Calculated properties

1. Al(OEt)3 adsorbed on α-cristobalite SiO2(101) with 4.9 single silanols per nm², coverage 0.61 × 10¹⁴ cm⁻², molecular state: rev-vdW-DF2//r2SCAN+rVV10 (remark: the same calculation in r2SCAN+rVV10 missed its lab check; counts from the monomer, though the vapour can be largely dimers) adsorption energy E_ads (negative = exothermic) -1.91 eV
2. CH4 on Si(100)-(2×1) with each dimer atom capped by a single Cl, coverage 0.85 × 10¹⁴ cm⁻², molecular state: rev-vdW-DF2//r2SCAN+rVV10 (remark: not checked against measurements) adsorption energy E_ads (negative = exothermic) -0.10 eV
3. CH3C(CH3)O adsorbed on Ru(0001): RPBE//rev-vdW-DF2 (remark: the same calculation in rev-vdW-DF2 missed its lab check) E_ads (negative if bound) 0.22 eV, formation energy E_f with respect to gaseous CH4, H2O and H2 3.40 eV
4. In(EtCp) adsorbed on hydroxylated α-Al2O3(0001), with 15.3 bridging OH per nm², coverage 0.73 per nm², intact: RPBE-D3//r2SCAN+rVV10 (remark: not checked against measurements) adsorption energy E_ads (negative = exothermic) -0.73 eV
5. SiMe3Cl adsorbed on amorphous HfO2 with 6.7 F per nm², coverage 0.84 × 10¹⁴ cm⁻², molecular state: HSE06-D3//r2SCAN+rVV10 (remark: not checked against measurements; one small patch, and a learned potential made the glass; the surface is metastable, as it has a lower form) adsorption energy E_ads (negative = exothermic) -1.12 eV